Computed values

Ga interstitial near the amorphous HfO2/amorphous In3GaZn2O8 interface (0.0 Å into the amorphous In3GaZn2O8 from interface 2, bonded to 4 O at charge +3, bonded to 1 Ga + 3 O at charge +1) was studied in TASK (remark: one site in one model; one charge is only metastable; the glass itself may hold the carrier; includes a wider rearrangement of the stack; not converged with the cell's size; the same calculation in HSE06 missed its lab check), where its E(+3/+1) − EV, with EV of amorphous In3GaZn2O8 equals 2.55 eV.